Computed values

Crystal & Space group & Method & CBM effective mass [mₑ] \\
\hline
PuMnRbBr$_6$ & P-31c & r²SCAN+U+rVV10 & 35.00 \\
K$_4$IBr$_2$Cl & Imma & r²SCAN+rVV10 & 0.40 \\
BaPaUO6 & P-31c & DFT (r2SCAN) & 4.90 \\
RbKPb2As2 & P3m1 & r²SCAN+rVV10 & 0.27 \\
AgCaF$_6$ & C2/m & DFT (r2SCAN) & 2.00 \\
Ba3O2(PO4) & Cm & DFT (r2SCAN) & 11.00 \\
PtNi$_2$Na$_2$O$_6$ & C2/m & r²SCAN+U & 2.80 \\
C$_{12}$H$_{23}$N$_2$P & Cmc2$_1$ & r²SCAN+rVV10 & 4.00 \\
VCdBr$_4$ & C2/m & r²SCAN+U+rVV10 & 0.38 \\
Cr$_2$MnNiO$_6$ & R3 & r²SCAN+U & 5.60 \\
CaBr$_4$ & P-1 & r²SCAN+rVV10 & 0.87 \\
Hg$_3$GeSe$_2$F$_6$ & P-3m1 & r²SCAN+rVV10 & 0.65 \\
V2SiO4 & Pnma & r²SCAN+U & 0.51 \\
Ca$_2$B$_2$O$_5$ (calcium pyroborate) & P2$_1$/c & DFT (r2SCAN) & 0.54 \\
PaBa$_2$O$_3$N & Immm & DFT (r2SCAN) & 0.59 \\
In$_3$Cu$_3$O$_8$ & P2$_1$/c & DFT (r2SCAN) & 5.30 \\
In$_2$ZnPo$_4$ & I-4 & r²SCAN+rVV10 & 0.04 \\
rhombohedral B4C & R-3m & DFT (r2SCAN) & 1.30 \\
Li5InCl8 & F-43m & DFT (r2SCAN) & 0.46 \\
InRhF6 & C2/m & r²SCAN+rVV10 & 2.30 \\
PaPb$_2$Rb$_3$O$_6$ & P-3m1 & DFT (r2SCAN) & 1.80 \\
C$_{12}$H$_6$N$_4$O$_2$S$_2$ & P2$_1$/c & r²SCAN+rVV10 & 5.50 \\
BeLa$_3$SbS$_7$ & P6$_3$ & DFT (r2SCAN) & 2.30 \\
IrLaO$_3$ & Pnma & DFT (r2SCAN) & 2.90 \\